DFT results

According to rev-vdW-DF2//r2SCAN+rVV10, MoO2Cl2 adsorbed on a full inhibitor layer of 3-hexyne (bound by hexyne → C6H9* + ½ H2; 3.3 per nm²), less one molecule per cell, on bare Mo(110) (1.54 nm² cell) (remark: not checked against measurements) has a molecular adsorption energy, E(surface + molecule) − E(surface) − E(molecule) of -4.09 eV.
According to r2SCAN+rVV10, NH3 adsorbed on a full inhibitor layer of butanethiol (bound by BuSH → C4H9* + S* + ½ H2; 2.7 per nm²) on clean W(110) (1.48 nm² cell) (remark: this method missed its lab check on layers' densities and losses; includes a rearrangement of the surface) has a molecular adsorption energy, E(surface + molecule) − E(surface) − E(molecule) of -0.36 eV.
According to r2SCAN+rVV10, tricarbonyl(trimethylenemethane)ruthenium adsorbed on a full inhibitor layer of butyltrihydroxysilane (bound by Si(nBu)(OH)3 + H* → SiC4H11O2* + H2O; 2.8 per nm²) on amorphous SiO2 with 4.1 OH per nm² (1.45 nm² cell) (remark: not checked against measurements; one patch of a glass that a learned potential made; the slab has a lower form) has a molecular adsorption energy, E(surface + molecule) − E(surface) − E(molecule) of -0.68 eV.
According to optB88-vdW//r2SCAN+rVV10, methoxytrimethylsilane adsorbed on clean Cu(111) (0.88 nm² cell) (remark: not checked against measurements) has a molecular adsorption energy, E(surface + molecule) − E(surface) − E(molecule) of -0.60 eV.
At the rev-vdW-DF2//r2SCAN+rVV10 level, (1-ethyl-1,4-cyclohexadiene)(ethylbenzene)ruthenium adsorbed on a full inhibitor layer of 3-hexyne (bound by hexyne → C6H9* + ½ H2; 2.8 per nm²), less one molecule per cell, on bare TiN(100) (1.78 nm² cell) (remark: not checked against measurements) shows a molecular adsorption energy, E(surface + molecule) − E(surface) − E(molecule) of -0.86 eV.
According to rev-vdW-DF2//r2SCAN+rVV10, bis(cyclopentadienyl)dimethylhafnium adsorbed on beta-Si₃N₄ (0001) with 6.0 OH and 6.0 NH groups per nm² (1.50 nm² cell) (remark: not checked against measurements; the slab has a lower form) has a molecular adsorption energy, E(surface + molecule) − E(surface) − E(molecule) of -0.58 eV.
According to rev-vdW-DF2//r2SCAN+rVV10, pentanenitrile adsorbed on non-crystalline Al₂O₃ with 7.2 surface OH groups per square nanometer (1.11 nm² cell) (remark: not checked against measurements; one patch of a glass that a learned potential made; the slab has a lower form) has a molecular adsorption energy, E(surface + molecule) − E(surface) − E(molecule) of -1.07 eV.
At the r2SCAN+rVV10 level, methanethiol adsorbed on non-crystalline HfO₂ with 6.7 surface OH groups per square nanometer (1.19 nm² cell) (remark: not checked against measurements; one patch of a glass that a learned potential made) shows a molecular adsorption energy, E(surface + molecule) − E(surface) − E(molecule) of -0.86 eV.
At the optB88-vdW//r2SCAN+rVV10 level, methoxo(methyl)bis(methylcyclopentadienyl)hafnium adsorbed on a full inhibitor layer of butylphosphonic acid (bound by BuPO3H2 → PC4H10O3* + ½ H2; 5.7 per nm²) on clean Ru(0001) (1.57 nm² cell) (remark: not checked against measurements; the reference layer relaxed to a lower form) shows a molecular adsorption energy, E(surface + molecule) − E(surface) − E(molecule) of -0.90 eV.